Calculated properties

r2SCAN+rVV10 gives the PH₃/monoclinic ZrO₂(-111) adsorption system, bare surface (0.75 intact molecules per nm²) a shortest P(adsorbate)-Zr(surface) bond length of 2.88 angstrom and a largest P-H bond length change, adsorbed minus free molecule of -0.010 angstrom.